Simulation summary

layer-doped antipolar Pbca HfO2 (25% Zr on a cation basis, filling in turn neighboring cation planes whose normal is the polar phase's b axis), stress-free, Hf24Zr8O64 cell
functional: DFT-LDA
remark: not checked against measurements
energy above the polar orthorhombic phase (Pca2_1): -17.2 meV per formula unit